Calculated properties

Q: What does LAK on r²SCAN geometries give for a Zn atom (bonded to 5 O; 3.58 Å from the defect) at an O vacancy (charge 0; the missing O was bonded to 1 In, 1 Ga and 2 Zn; nearest metals Ga at 1.5 Å, In at 1.9 Å, Zn at 2.4 Å, Zn at 2.5 Å and Zn at 3.6 Å) in amorphous InGaZnO4 with a low mass density of 5.24 g cm⁻³ (remark: such values missed their lab check; a learned potential made the glass; the sign means little, as η is near 1)?
A: The ⁶⁷Zn quadrupolar coupling constant C_Q is -22.5 MHz.